According to PET-OMAD-S (machine-learned potential), NaLiGe2 [C2] has a volume per atom of 20.1 Å³/atom.
At the PBE level, Mn2FeVO6 [P4/mmm] shows a N(E) within ~0.2 eV of E_F of 0.300 states/eV per atom, a spin polarization P close to the Fermi level of -58.28 % and a maximum spin magnetic moment on a single atom of 4.515 μB.
At the PBEsol level, α-PbO2-type SnO2 [Pbcn] (+1% biaxial strain in the (010) plane) (remark: doubtful) shows a static dielectric constant κ of 13.0. As measured, unstrained SnO2 (P42/mnm) has a static permittivity of 9 (ceramic).
According to SevenNet-0 (machine-learned potential), LaCu2InO4 [C2/m] (-2% biaxial strain in the (001) plane) has a volume per atom of 16.0 Å³/atom.
At the PBEsol level, HgMnTe2 [R3m] (keeping the CdMnTe2 lattice) shows a maximum spin magnetic moment on a single atom of 4.294 μB.
At the rev-vdW-DF2 level, AlB3N2As2 [Pmm2] (at 4 GPa) shows a theoretical E_g of 0.39 eV.
At the PBE level, Mg3CdZn4O8 [Pm] shows a d_min(O–first shell) of 1.954 Å and a longest O–neighbour distance in the first coordination sphere of 2.256 Å.
At the optB88-vdW level, WMo2ReS8 [Pmm2] (-0.75% uniaxial strain parallel to [001]) shows a N(E) within ~0.4 eV of E_F of 0.248 states/eV per atom, an energy difference ΔE with respect to the unstrained lattice of 0.545 meV atom⁻¹ and a uniaxial tensile stress (negative in compression) of -1.284 GPa.